{"formula": "the aqueous cleavage of the Si-N bond of Si(NHSiH3)(OH)2-NHSiH3 (a cluster model of silicon nitride) by HO2⁻ (keeping its O-O bond)", "case": "3 further explicit waters, etchant at 1 mol/L, associative path", "xc": "ωB97M-V/C-PCM//B3LYP-D4", "remark": "this method missed its lab check", "ΔGRC relative to isolated reactants (T = 25 °C) [kJ/mol]": -12.1, "activation free energy from the separated reactants to the first transition state (Si–O bond formation) at 25 °C [kJ/mol]": 26.7, "free-energy difference at 25 °C (first intermediate, an adduct, minus separated reactants) [kJ/mol]": 5.2, "Gibbs free energy of the second transition state (H transfer) relative to the separated reactants at 25 °C [kJ/mol]": 48.1, "Gibbs free energy change from the separated reactants to the second intermediate, an adduct, at 25 °C [kJ/mol]": 21.9, "free energy of the third transition state (Si-N bond breaking) with respect to the isolated reactants at 25 °C [kJ/mol]": 21.7}
{"formula": "reaction of HF2⁻ with Si(OH)3-CH2OH in water that breaks the Si-C bond (cluster model of an as-made or post-plasma low-k film)", "case": "3 additional explicit water molecules, 1 M etchant, associative mechanism", "xc": "PBE0-D3(BJ)/SMD//B3LYP-D4", "remark": "this method missed its lab check", "ΔGRC relative to isolated reactants (T = 25 °C) [kJ/mol]": 6.6}
{"formula": "the aqueous cleavage of the Si-O bond of SiF3-OHf(OH)3 (a cluster model of a silicate of Hf) by OH⁻", "case": "3 further explicit waters, etchant at 1 mol/L, associative path", "xc": "ωB97M-V/C-PCM//B3LYP-D4", "remark": "this method missed its lab check; includes the metal's uptake of water; the metal may hold too few waters; forms with a further bridge, which can be much lower, were left out", "ΔGRC relative to isolated reactants (T = 25 °C) [kJ/mol]": -127.9, "ΔG‡(TS1) vs. separated reactants (Si–O formation + H transfer, 25 °C) [kJ/mol]": -109.3, "free-energy difference at 25 °C (first intermediate, an adduct, minus separated reactants) [kJ/mol]": -138.2, "free energy of the second transition state (2 hydrogen transfers) with respect to the isolated reactants at 25 °C [kJ/mol]": -92.2, "Gibbs free energy change from the separated reactants to the second intermediate, an adduct, at 25 °C [kJ/mol]": -118.7, "Gibbs energy at 25 °C of the third activated complex (formation of the Si–O bond and transfer of hydrogen) taking the separated reactants as zero [kJ/mol]": -99.8}
{"formula": "the aqueous cleavage of the Si-O bond of Si(NH2)3-OSiH3 (a cluster model of silicon oxynitride) by H2PO4⁻", "case": "3 further explicit waters, etchant at 1 mol/L, associative path", "xc": "PBE0-D3(BJ)/SMD//B3LYP-D4", "remark": "this method missed its lab check", "ΔGRC relative to isolated reactants (T = 25 °C) [kJ/mol]": 3.7, "ΔG‡(TS1) vs. separated reactants (Si–O formation + H transfer, 25 °C) [kJ/mol]": 33.0, "free-energy difference at 25 °C (first intermediate, an adduct, minus separated reactants) [kJ/mol]": -20.0, "Gibbs free energy of the second transition state (H transfer) relative to the separated reactants at 25 °C [kJ/mol]": -10.2, "Gibbs free energy change from the separated reactants to the second intermediate, an adduct, at 25 °C [kJ/mol]": -34.3, "ΔG(separated reactants → adduct IM3) at 25 °C [kJ/mol]": -5.8}
{"formula": "aqueous reaction of HF with the Si model cluster SiH3-SiH3 that cleaves its Si–Si bond", "case": "2 additional explicit water molecules, 1 M etchant, associative mechanism", "xc": "DLPNO-CCSD(T)/CBS//B3LYP-D4 plus ωB97M-V/SMD solvation", "remark": "this method missed its lab check", "ΔGRC relative to isolated reactants (T = 25 °C) [kJ/mol]": 30.5, "ΔG‡(TS1) relative to separated reactants (Si–F formation + 2 H transfers, 25 °C) [kJ/mol]": 131.4, "free energy of the adduct intermediate relative to the isolated reactants at 25 °C [kJ/mol]": 125.2, "relative Gibbs free energy of transition state 2 at 25 °C (Si–Si bond cleavage and H transfer, separated reactants taken as zero) [kJ/mol]": 131.0, "Gibbs energy ΔG of the post-reactive complex relative to the reactants at infinite separation (25 °C) [kJ/mol]": -59.5}
{"formula": "the aqueous cleavage of the Si-Br bond of Si(SiH3)3-Br (a cluster model of silicon after a halogen's etch) by water", "case": "1 further explicit water, in pure water, associative path", "xc": "PBE0-D3(BJ)/SMD//B3LYP-D4", "remark": "this method missed its lab check", "ΔGRC relative to isolated reactants (T = 25 °C) [kJ/mol]": 26.6, "activation free energy from the separated reactants to the first transition state (Si–O bond formation) at 25 °C [kJ/mol]": 27.9, "free energy of the adduct intermediate relative to the isolated reactants at 25 °C [kJ/mol]": 26.5, "Gibbs energy ΔG of the post-reactive complex relative to the reactants at infinite separation (25 °C) [kJ/mol]": 25.7}
{"formula": "hydrolysis of the Si-Si bond in SiH2(SiH3)-SiH3 (a cluster model of silicon) in aqueous solution", "case": "no added explicit waters, c(etchant) = 1 mol dm⁻³, adduct-free direct pathway", "xc": "LC-ωPBE-D3(BJ)/SMD//B3LYP-D4", "remark": "this method missed its lab check", "ΔGRC relative to isolated reactants (T = 25 °C) [kJ/mol]": 10.9, "relative free energy of the transition state with respect to the separated reactants, Si-O forms, Si-Si breaks and H transfers, 25 °C [kJ/mol]": 193.2, "Gibbs energy ΔG of the post-reactive complex relative to the reactants at infinite separation (25 °C) [kJ/mol]": -36.4}
{"formula": "HF-mediated Al–O bond scission in the Al2O3 model cluster AlF2(H2O)-OAl(OH)2(H2O) in water", "case": "pathway with the entering group first bound to the metal, at 1 M etchant with 3 more explicit waters", "xc": "r2SCAN-D4/SMD//B3LYP-D4", "remark": "this method missed its lab check; includes the metal's uptake of water; the metal may hold too few waters; forms with a further bridge, which can be much lower, were left out", "ΔGRC relative to isolated reactants (T = 25 °C) [kJ/mol]": -44.0, "activation free energy from the separated reactants to the first transition state (Al–F bond formation) at 25 °C [kJ/mol]": -13.8, "ΔG of the intermediate vs. separated reactants (bond intact, new ligand other than H2O on the metal, 25 °C) [kJ/mol]": -62.4, "G_rel(TS2) at 25 °C (Al–O bond rupture, isolated reactants = 0) [kJ/mol]": -22.7}